- rearranged form of bare monoclinic HfO2(001), then modified (O replaced by 2 F: 2.8 per nm²), recoil ejection of Hf from the surface, kick along the outward normal to the Hf atom, which has 4 Hf-O and 2 Hf-F bonds to the surface and lies 1.21 Å below the highest atom, 1.06 nm² cell at 0 K, one trajectory after a recoil of 17.24 eV, the departing fragment being the kicked atoms with any ligands that hung on them, less any that have broken away: r2SCAN molecular dynamics kinetic energy of the departing fragment along the normal (at 13.74 fs) 14.63 eV, kinetic energy of the departing fragment along the normal (at 25.52 fs) 11.81 eV, kinetic energy of the departing fragment along the normal (at 41.54 fs) 8.58 eV, kinetic energy of the departing fragment along the normal (at 58.96 fs) 6.00 eV, kinetic energy of the departing fragment along the normal (at 79.94 fs) 3.45 eV, kinetic energy of the departing fragment along the normal (at 109.33 fs) 2.76 eV
- clean W(110) + 21.2 H/nm², recoil ejection of WH from the surface, outward normal recoil on the WH moiety as a whole, bridging ligands shared with neighbours included, surface coordination 10 W-W/3 W-H/1 H-W, W 1.21 Å down from the highest atom, 0.85 nm² surface cell, 0 K, 10.95 eV, one trajectory, ejecta defined as the kicked atoms with ligands still bound, less any that have separated: r2SCAN molecular dynamics kinetic energy of the departing fragment along the normal (at 16.19 fs) 9.43 eV, kinetic energy of the departing fragment along the normal (at 33.79 fs) 7.71 eV, kinetic energy of the departing fragment along the normal (at 51.39 fs) 6.13 eV, kinetic energy of the departing fragment along the normal (at 73.39 fs) 4.44 eV, kinetic energy of the departing fragment along the normal (at 97.59 fs) 2.74 eV, kinetic energy of the departing fragment along the normal (at 134.99 fs) 1.02 eV
- surface of amorphous InGaZnO4, initially bare, with 6.0 HCl per nm² added, recoil ejection of ZnCl from the surface, ZnCl given 4.814 eV along the outward surface normal as one unit, bound by 1 Zn-O and 2 Zn-Cl bonds, Zn 1.76 Å beneath the top atom, 1.16 nm² cell, T = 0 K, one MD run, leaving fragment counted as the kicked atoms and any ligands that stayed on them, without those that detached: r2SCAN molecular dynamics (remark: may be off, as the trajectory didn't conserve energy well; a learned potential made the glass) kinetic energy of the departing fragment along the normal (at 17.8 fs) 4.23 eV, kinetic energy of the departing fragment along the normal (at 35.8 fs) 3.55 eV, kinetic energy of the departing fragment along the normal (at 55.3 fs) 2.92 eV, kinetic energy of the departing fragment along the normal (at 79.3 fs) 2.16 eV, kinetic energy of the departing fragment along the normal (at 106.3 fs) 1.42 eV, kinetic energy of the departing fragment along the normal (at 139.3 fs) 0.99 eV
- rearranged form of amorphous SiO2 with OH, recoil ejection of Si from the surface, kick along the outward normal to the Si atom and not to its ligands, which has 4 Si-O bonds to the surface or its ligands and lies 2.57 Å below the highest atom, 1.45 nm² cell at 0 K, one trajectory after a recoil of 29.8 eV, the departing fragment being the kicked atoms with any ligands that hung on them, less any that have broken away: r2SCAN molecular dynamics (remark: a learned potential made the glass) kinetic energy of the departing fragment along the normal (at 5.92 fs) 15.80 eV, kinetic energy of the departing fragment along the normal (at 12.6 fs) 13.61 eV, kinetic energy of the departing fragment along the normal (at 19.4 fs) 10.97 eV, kinetic energy of the departing fragment along the normal (at 27.54 fs) 8.73 eV, kinetic energy of the departing fragment along the normal (at 35.98 fs) 7.17 eV, kinetic energy of the departing fragment along the normal (at 45.77 fs) 6.06 eV
- Si0.5Ge0.5(100) surface whose Si–Ge dimers bear OH at Si and H at Ge, zigzagging across the row, recoil ejection of GeH from the surface, kick along the outward normal to the group GeH as a whole, which has 1 Ge-Ge and 2 Ge-Si bonds to the surface and whose Ge lies 2.12 Å below the highest atom, 1.22 nm² cell at 0 K, one trajectory after a recoil of 8.166 eV, the departing fragment being the kicked atoms with any ligands that hung on them, less any that have broken away: r2SCAN molecular dynamics kinetic energy of the departing fragment along the normal (at 11.8 fs) 7.22 eV, kinetic energy of the departing fragment along the normal (at 23.8 fs) 5.36 eV, kinetic energy of the departing fragment along the normal (at 38.8 fs) 3.33 eV, kinetic energy of the departing fragment along the normal (at 57.32 fs) 2.01 eV, kinetic energy of the departing fragment along the normal (at 82.86 fs) 1.21 eV, kinetic energy of the departing fragment along the normal (at 112.17 fs) 1.07 eV